DFT results

| Crystal | Symmetry | System | Theory | Remark | Result | lab value |
|---|---|---|---|---|---|---|
| Al2AsSb | P3m1 | (11-20) surface, 8.4 Å film | DFT (PBE) | - | mean distance to the nearest neighbour 2.510 Å; distance between the film's outermost nuclei 7.238 Å; shortest distance between two atoms 2.435 Å | - |
| anatase-type ZrO<sub>2</sub>(110) surface | - | 5.7 Å thick | DFT (PBE) | - | electron affinity 2.72 eV | ZrO2 (phase not stated): electron affinity 2.5 eV |
| TlBiSeTe | R3m, No. 160 | - | DFT (PBEsol) | - | lattice constant a 4.368 Å; lattice constant c 22.68 Å | - |
| CdHgZn<sub>2</sub>S<sub>4</sub> | P3m1, No. 156 | - | Stillinger-Weber (force field) | without LO-TO splitting | highest zone-center phonon 449 cm⁻¹ | - |
| TiGeSi(100) surface | Fdd2, No. 43 | 6.2 Å thick | DFT (r2SCAN) | - | density of states within about 0.2 eV of the Fermi level 0.672 states/eV per atom | - |
| rhombohedral CrBr<sub>3</sub> | - | 2D slab, 2-layer slab | hybrid DFT (HSE06) | - | ionization energy 7.43 eV | - |
| MgCdZn<sub>2</sub>O<sub>4</sub> | P3m1, No. 156 | - | HSE06@PBE | - | calculated widest gap near the Fermi level 2.059 eV; calculated gap between filled and empty levels 2.059 eV | - |
| HfNbCN | P3m1, No. 156 | - | SevenNet-l3i5 (machine-learned potential) | - | elastic constant C44 125.3 GPa | - |
| IrPtSi2 | P21/m | (010) surface, 3.6 Å film | PW91 | - | work function 4.76 eV | - |
| CdSiCTe(11-20) surface | R3m, No. 160 | 5.8 Å thick | DFT-LDA | - | electron affinity 4.75 eV | - |
| Sn2Pb2SeS3 | P4/mmm | - | DFT-LDA | doubtful | shear modulus (Hill average) 35.51 GPa; Young's modulus (Hill average) 90.04 GPa; Poisson's ratio (Hill average) 0.268; longitudinal speed of sound in a polycrystal 3.994 km/s; transverse speed of sound in a polycrystal 2.249 km/s; elastic Debye temperature 256.7 K | - |
| Ga3Al2P5 | R3m | (11-20) surface, 5.8 Å film | optB88-vdW | - | ionization energy 5.63 eV | - |
| HfSSe | P2/m, No. 10 | 2D slab, thickness 1 layer | HSE06@PBE | - | calculated smallest direct gap 1.640 eV | - |
| low quartz (SiO<sub>2</sub>) | - | (0001) slab, 5.5 Å thick | DFT (PBE) | - | ionization energy 8.32 eV | SiO2 (amorphous): ionisation energy 9.4 eV |
| Mg<sub>4</sub>SiGe(11-20) surface | R-3m, No. 166 | 4.5 Å thick | DFT (PBE) | - | surface energy 0.71 J/m² | - |
| ε-FeSi(001) surface | - | 4.4 Å thick | DFT (r2SCAN) | doubtful | surface energy 2.66 J/m² | - |
| Zr<sub>3</sub>CN<sub>2</sub> | I4/mmm, No. 139 | - | PET-MAD-S 1.6 (machine-learned potential) | - | shear modulus (Hill average) 149.9 GPa; Young's modulus (Hill average) 364.1 GPa; elastic constant C11 400.0 GPa; elastic constant C12 162.6 GPa; elastic constant C13 79.09 GPa; elastic constant C33 473.4 GPa | - |
| D022 NbAl3 | I4/mmm | (100) surface, 7.7 Å film | DFT (PBE) | - | density of states within about 0.2 eV of the Fermi level 0.585 states/eV per atom | - |
| AuBi<sub>2</sub> | - | slab model of the (111) surface, approx. thickness 8 Å, Sb instead of the outermost Bi | r²SCAN+rVV10 | - | density of states within about 0.2 eV of the Fermi level 0.501 states/eV per atom | - |
| Pt4Ni2Si3 | Amm2 | - | DFT (PBE) | - | density 13.29 g/cm³; mean distance to the nearest neighbour 2.377 Å; lattice constant a 3.562 Å; lattice constant c 6.434 Å; mean distance from Ni to its 12 nearest neighbours 2.653 Å | - |
| HfZrTi2N4 | I-4m2 | neutral N vacancy (next to 1 Hf, 3 Ti and 2 Zr), 32-atom cell | DFT (r2SCAN) | - | density of states within about 0.4 eV of the Fermi level 0.406 states/eV per atom | - |
| Heusler FeCo<sub>2</sub>Ge | - | Ni incorporated on the Co sublattice, sublattice concentration 1/16 | DFT (PBE) | - | lattice constant a 5.736 Å; mean distance from the doped site to its 8 nearest neighbours 2.474 Å; change in volume per atom -0.070 % | - |
| ZnCdTe<sub>2</sub> | P-4m2, No. 115 | - | PBEsol+D3(BJ) | - | volume 30.4 Å³ per atom | - |
| Pb<sub>3</sub>SSe<sub>2</sub>(001) surface | Immm, No. 71 | 6.4 Å thick | DFT (r2SCAN) | - | mean distance to the nearest neighbour 2.965 Å; distance between the film's outermost nuclei 4.216 Å; shortest distance between two atoms 2.912 Å | - |
| HfSn3S8 | Cm | neutral S vacancy (site 1 of 8), 24-atom cell | DFT (r2SCAN) | doubtful | net spin moment of the cell 0.150 μB; largest spin moment on one atom 0.024 μB | - |
| R8 Si | R-3 | neutral H interstitial, 32-atom cell, from the pure elements | DFT (r2SCAN) | doubtful: it includes the strain energy of another functional's geometry | formation energy 0.91 eV | - |
| HfZrO<sub>4</sub> | P2<sub>1</sub>, No. 4 | - | DFT (PBE) | - | shortest distance between two atoms 2.051 Å | - |
| ScAlO<sub>3</sub>(11-20) surface | R3c, No. 161 | 5.1 Å thick | DFT (PBE) | - | electron affinity 2.60 eV | - |
| TiO | - | slab model of the (11-20) surface, approx. thickness 8 Å, Si instead of the outermost Ti | DFT (PBEsol) | - | ionization energy 4.18 eV | - |
| Si<sub>2</sub>CGe(010) surface | Cm, No. 8 | 5.1 Å thick | DFT-LDA | doubtful: it includes the strain energy of another functional's geometry | surface energy 1.42 J/m² | - |
| BiSbSe3 | Pnma | (100) surface, 5.8 Å film | WC | - | ionization energy 5.37 eV | - |
| Sn<sub>2</sub>GeSiO<sub>8</sub> | C2, No. 5 | - | DFT (r2SCAN) | - | formation energy -1.90 eV per atom | - |